First-principles data

With one-shot HSE06 on r2SCAN+rVV10 orbitals and geometries, we obtain for a Pca2_1 ZrO2 (100) slab in vacuum (6 cation layers) (1×2 surface cell, polar axis c, bare, 1 Nb and 1 N replacing Zr and O respectively per 51 Å² cell, dopants in the outermost cation layer) (remark: the same calculation in r2SCAN+rVV10 missed its lab check; the doped film is only metastable with the dopants in the middle) a segregation energy from the film's middle (negative if favorable) of -0.701 eV per Nb.